Compound & Symmetry & Case & Theory & Result \\
\hline
cubic calcium ruthenium trioxide & - & at 2.5 GPa & GGA-PBEsol & density of states within about 0.2 eV of the Fermi level 0.584 states/eV per atom; spin polarisation near the Fermi level 10.80 %; largest spin moment on one atom 0.691 μB \\
MoN (molybdenum mononitride) & #194 & - & LDA & density of states within about 0.2 eV of the Fermi level 0.400 states/eV per atom \\
Ru2YP2 & #139 & -2% uniaxial strain along [001] & r2SCAN+SOC & density of states within about 0.2 eV of the Fermi level 0.344 states/eV per atom; energy relative to the unstrained cell 4.302 meV/atom; uniaxial stress, positive in tension -4.590 GPa \\
CrB-type tungsten monoboride & - & at 10 GPa & GGA-PBE & density of states within about 0.2 eV of the Fermi level 0.387 states/eV per atom; mean Fermi velocity 6.876 10⁵ m/s \\